Li3SrCuN2 in Imma, temperature: 300 by Boltzmann equation in PET-MAD, on a structure that the potential relaxed and DFT didn't -> average phonon thermal conductivity at room temperature from Boltzmann transport with an ML potential 8.73 W m-1 K-1, κL along the highest-κL direction (BTE, MLIP, 300 K) 16.46 W m-1 K-1, MLIP-BTE phonon thermal conductivity at room temperature, minimised over all directions 2.71 W m-1 K-1, lattice thermal conductivity anisotropy ratio κ_max/κ_min at room temperature (BTE, machine-learned potential) 6.09, mean lattice contribution to the thermal conductivity at room temperature with all elements monoisotopic (Boltzmann equation, machine-learnt potential) 9.21 W m-1 K-1, average phonon broadening relative to mode frequency at room temperature from the BTE with a machine-learning force field 2.0 %
KReO4 in I4_1/a, no. 88, temperature: 300 by Boltzmann equation in PET-MAD, on a structure that the potential relaxed and DFT didn't -> average phonon thermal conductivity at room temperature from Boltzmann transport with an ML potential 0.95 W m-1 K-1, κL along the highest-κL direction (BTE, MLIP, 300 K) 0.96 W m-1 K-1, MLIP-BTE phonon thermal conductivity at room temperature, minimised over all directions 0.93 W m-1 K-1, lattice thermal conductivity anisotropy ratio κ_max/κ_min at room temperature (BTE, machine-learned potential) 1.03, mean lattice contribution to the thermal conductivity at room temperature with all elements monoisotopic (Boltzmann equation, machine-learnt potential) 0.95 W m-1 K-1, average phonon broadening relative to mode frequency at room temperature from the BTE with a machine-learning force field 6.7 %